Simulation summary

hexagonal BN, antisite B on the N sublattice (B_N), net spin 1 μB at charge -1 and 0 μB at charge -2 by HSE (remark: one vibration describes it poorly; such values missed their lab check) => S (q = -1, from the q = -2 geometry) 29, effective mode energy in charge state -1, one-dimensional -1/-2 configuration coordinate 38 meV, S (q = -2, from the q = -1 geometry) 13, effective mode energy in charge state -2, one-dimensional -1/-2 configuration coordinate 63 meV, emission FWHM at 0 K for hole capture in charge state -2 0.54 eV
low quartz (O2Si), C-on-O substitution adjacent to a Cu interstitial (C_O–Cu_i), net spin 1 μB at charge 0 and 0 μB at charge -1, in a metastable form at charge 0 by DD-r²SCAN (remark: one vibration describes it poorly; such values missed their lab check) => S (q = 0, from the q = -1 geometry) 48, effective mode energy in charge state 0, one-dimensional 0/-1 configuration coordinate 26 meV, S (q = -1, from the q = 0 geometry) 42, effective mode energy in charge state -1, one-dimensional 0/-1 configuration coordinate 25 meV, emission linewidth at 0 K for electron capture by the 0 charge state 0.51 eV, emission FWHM at 0 K for hole capture in charge state -1 0.51 eV